Calculated properties

## reactant complex of the gas-phase ligand exchange Ni(CH2CHCH2)Cp + AlH3 → NiH(CH2CHCH2) + AlH2Cp, spin-zero state
r2SCAN-D4//ωB97X-D3(BJ) results
remark: not checked against measurements
H(298 K) − ΣH(free reactants, 298 K): -47.1 kJ mol⁻¹

## aniline on the clean Ti(0001) surface, coverage 0.84 × 10¹⁴ cm⁻², molecular state
r2SCAN+rVV10 results
remark: this method missed its lab check; the slab's magnetism is unchecked; the slab's magnetism is probably much exaggerated
adsorption energy (negative if bound): -4.08 eV

## an O vacancy in amorphous In-Ga-Zn oxide (In:Ga:Zn = 1:3:6)
HSE06 (relaxed in HSE06) + transition-state theory with r2SCAN prefactors results
remark: a learned potential made the glass; not checked against measurements
sample-to-sample σ of the diffusion activation energy Ea(D), charge +2, temperature range 100–400 °C: 0.30 eV

## rhombohedral Al2O3(01-12) slab (#167), corundum structure, 17.4 Å thick slab, O-terminated on both sides, relaxed (1×1) surface cell, cleaved between atomic planes 1.35 Å apart, O atom 2.13 Å below the topmost atom
r2SCAN meta-GGA results
outward relaxation relative to the bulk-terminated position: -0.05 Å
displacement parallel to the surface from the ideal bulk site: 0.03 Å
q_Bader: -1.68 e
shortest O-Al interatomic distance: 1.823 Å

## the gas-phase dissociative electron attachment e⁻ + ReO3(NH2) → ReO3⁻ + NH2
r2SCAN-D4//ωB97X-D3(BJ) results
remark: not checked against measurements
thermochemical reaction threshold ΔE(0 K): 0.80 eV

## one Pd atom on free-standing 1H-MoS2 single layer with one column of S (upper and lower) substituted by O
rev-vdW-DF2 on r2SCAN+rVV10 geometries results
remark: not checked against measurements
through-sheet diffusion barrier from where the atom lands: 4.95 eV

## Ge (Fd-3m) with P on 3.12% of the Ge sites (1.4×10²¹ cm⁻³), periodic array of neutral dopants, at the undoped r2SCAN lattice, no spin-orbit coupling, conduction band edge taken at L
r2SCAN meta-GGA results
remark: not checked against measurements
number of delocalised electrons contributed per dopant: 1

## gas-phase reaction W((CH3)3CN)2(N(CH3)2)2 → WH((CH3)3CN)2(N(CH3)2) + CH3NCH2
r2SCAN+rVV10//PBE0-D3(BJ) results
remark: not checked against measurements
heat of reaction, ΔH, at 298 K: 165.9 kJ mol⁻¹

## Hf0.5Zr0.5O2 (monoclinic, P21/c), on a (011) polar-phase template at -2% epitaxial strain, in its own energetically favored orientation, one Hf16Zr16O64 quasirandom configuration
GGA-PBEsol results
remark: not checked against measurements
smallest of the three pseudocubic lattice parameters: 5.131 Å
intermediate pseudo-cubic cell parameter: 5.137 Å
largest pseudocubic lattice parameter: 5.380 Å

## bond cleavage in gaseous AuCl(PH3)⁻ yielding Au(PH3)⁻ and a neutral Cl atom
ωB97M-V//ωB97X-D3(BJ) results
remark: not checked against measurements; the ion may have a lower form
dissociation energy D_0: 3.38 eV

## 0.25 ML O(fcc)/Ir(111)-(2×2), Si atom (in C6H15O3Si; bonded to 3 O, and to O of the surface) of reacted Si(OEt)4 (split into C6H15O3Si (on Ir and O) and C2H5O (on Ir)), adsorbed at a surface density of 0.98 × 10¹⁴ per cm²
PBEsol ΔSCF on r2SCAN+rVV10 geometries results
remark: not checked against measurements; other products may be lower
core-level Si 2p3/2 binding-energy shift (relative to Si bonded to 4 O in gaseous Si(OEt)4, after adding the adsorbate-free surface's work function): -0.37 eV

## cyclic adsorbate cyclo[CH2CH2CH2CH2CHCH] on a W(110) slab
r2SCAN+rVV10//rev-vdW-DF2 results
remark: the same calculation in rev-vdW-DF2 missed its lab check
adsorption energy E_ads (negative = bound): -2.24 eV
formation energy w.r.t. CH4(g) + H2(g): 3.67 eV

## amorphous InGaZnO_x (In/Ga/Zn molar ratio 1/1/4), O atom (bonded to 1 Ga and 3 Zn; 2.95 Å from the defect) at an O vacancy (charge 0; the missing O was bonded to 1 In and 3 Zn; nearest metals Zn at 1.5 Å, Zn at 1.7 Å, In at 1.9 Å, Zn at 2.5 Å and Zn at 3.6 Å)
r2SCAN meta-GGA results
remark: such values missed their lab check; a learned potential made the glass
¹⁷O C_Q: -2.99 MHz
quadrupole asymmetry parameter η: 0.58

## low-density non-crystalline InGaZnO4 (mass density 5.24 g/cm³), In atom (with a share of the trapped electrons; neighbours O at 2.07, 2.22 and 2.26 Å; nearest metal In at 2.81 Å; 4.02 Å from the defect) at an O vacancy holding one H (charge -1; as H on metal; the missing O was bonded to 2 Ga and 1 Zn; nearest metals Ga at 1.8 Å, Zn at 2.0 Å, Ga at 2.8 Å, Zn at 3.1 Å and Zn at 3.6 Å)
r2SCAN meta-GGA results
remark: a learned potential made the glass; it may ionize in a larger cell; metals trap two of the electrons, and in HSE06 such forms are almost never as stable as charge +1
increase in s-electron count within the atomic sphere relative to the same atom without the defect: 0.24

## adlayer of Cp on Si-terminated TiSi(210) (axes b < c < a), A = 0.97 nm²
optB88-vdW//rev-vdW-DF2 results
remark: not checked against measurements
E_f per adsorbate at 1.0 nm⁻² (average, referenced to CH4(g) and H2(g)): 4.55 eV

## hexagonal Pt9Sc5Si7 (#174), r2SCAN lattice parameters and atomic positions
LAK + Boltzmann transport with a constant relaxation time results
remark: the same calculation in r2SCAN missed its lab check on Hall coefficients for a constant mean free path; so anisotropic that a polycrystal's value can lie far from the mean
normal Hall coefficient at 295 K (low field along a, negative for n-type conduction): 22.2 ×10⁻¹⁰ m³/C
ordinary weak-field Hall coefficient at 295 K with the field along the c axis (negative for electron-like carriers): -31.3 ×10⁻¹⁰ m³/C
295 K ordinary Hall coeff. (low field, avg. over directions, − for electrons, + for holes): 4.39 ×10⁻¹⁰ m³/C

## near-interfacial W-on-In defect (H added) in Al2O3 (amorphous) on In2O3(001) (bixbyite), in bixbyite In2O3, 0.9 Å from interface 1
HISS results
remark: one site in one model; the passivant doesn't stay bonded at the defect; its depth differs with its charge; not checked against measurements
passivation reaction energy with respect to H2 molecules, with the Fermi level at midgap of bixbyite In2O3 (negative = exothermic): -1.83 eV

## amorphous Si3N4 surface with 4.3 F atoms and 4.3 NH groups per nm², reaction Hf(NMe2)4 → Hf(NMe2)3* + NMe2* (opening one of the surface's Si-N bonds; Hf(NMe2)4 = tetrakis(dimethylamido)hafnium), supercell area 1.16 nm², p_gas = 10 Pa
transition-state theory on rev-vdW-DF2//r2SCAN+rVV10 results
remark: this method missed its lab check on sticking probabilities; crowded by its periodic images; its edge-sharing tetrahedra may be unusually reactive; one patch of a glass that a learned potential made; the product can fall back, so it assumes a further step that takes 1 s; the saddle may be that of another motion; the slab has a lower form
base-10 logarithm of the per-site net rate in s⁻¹ at 150 °C, assuming no competing reactions: -3.7
base-10 logarithm of the per-site net rate in s⁻¹ at 250 °C, assuming no competing reactions: -6.3
base-10 logarithm of the per-site net rate in s⁻¹ at 350 °C, assuming no competing reactions: -8.0
base-10 logarithm of the per-site net rate in s⁻¹ at 450 °C, assuming no competing reactions: -9.2

## GaN(10-10) fully covered by NH2 on the top Ga sites and H on the top N sites, one per site, reaction N-H* + SiMe3(NMe2) → N-SiMe3* + HNMe2 (first ligand exchange), surface supercell of 0.99 nm²
r2SCAN+rVV10 results
transition-state interatomic distance of the H–N bond made in the reaction: 1.17 Å
transition-state interatomic distance of the Si–N bond made in the reaction: 2.22 Å
transition-state interatomic distance of the N–H bond broken in the reaction: 1.42 Å
transition-state interatomic distance of the Si–N bond broken in the reaction: 1.93 Å
minimum possible magnitude of the imaginary frequency at the saddle point: 741 cm^-1

## gas-phase dissociative electron attachment e⁻ + SnMe3(SMe) → SnMe3⁻ + SMe
r2SCAN-D4//ωB97X-D3(BJ) results
remark: not checked against measurements
thermochemical reaction threshold ΔE(0 K): 1.42 eV

## rhombohedral NbLiO3 (#161), LiNbO3-type, (01-12)[0-111] shear, other stress components relaxed
RPBE results
τ_true at shear strain γ = 1.4%: 0.89 GPa
τ_true at shear strain γ = 3.5%: 2.20 GPa
τ_true at shear strain γ = 7%: 4.17 GPa
τ_true at shear strain γ = 8.8%: 4.95 GPa
τ_true at shear strain γ = 10.5%: 5.34 GPa
τ_true at shear strain γ = 10.9%: 5.27 GPa

## Si0.5Ge0.5(100) 2×1 with a single F bonded to each dimer atom, etch step F2(g) → F (on a further Ge) + F (on its neighbour Ge and a further Ge), with the surface's Ge-Ge parted (the first reaction of F2 near the Si-Ge back bond of (*Ge)(*Si)SiF2; once the site has reacted with 1 F2), site where one silicon atom initially binds F, F, Si and Ge at 1.59, 1.59, 2.34 and 2.38 Å respectively, in-plane cell area 1.22 nm²
RPBE//r2SCAN+rVV10 results
remark: not checked against measurements; one random arrangement of the alloy
adsorption energy of the unreacted molecule (negative = exothermic): 0.19 eV
ΔE from the separated reactants to the product: -3.85 eV

## the gas-phase reaction AlMe2(vinyl) → AlMe2 + vinyl
PBE0-D3(BJ) results
r(Al-C), leaving ligand, reactant geometry: 1.949 Å
Σ(Wiberg-Mayer bond orders) to the leaving ligand: 0.82
relaxed force constant of the dissociating bond: 239 N/m
atoms-in-molecules (AIM) charge on the leaving ligand in the reactant: -0.78 e
ΔE_elec for dissociation into unrelaxed fragments: 405 kJ mol⁻¹

## the gas-phase dissociation ScOF⁻ → ScF⁻ + O
ωB97M-V//ωB97X-D3(BJ) results
remark: not checked against measurements
dissociation energy D_0: 6.88 eV